DFT results

Formula, Space group, Functional, Remark, Enthalpy of mixing ΔH_mix from the P63/mmc end members TiO2 and GeO2 [meV per atom]
Ge3O8Ti, No. 156, rigid-ion Morse (force field), doubtful: the cell and its end members may not have kept one structure, 2.673
GeO4Ti, No. 186, optB88-vdW, doubtful: it includes the strain energy of another functional's geometry, -59.01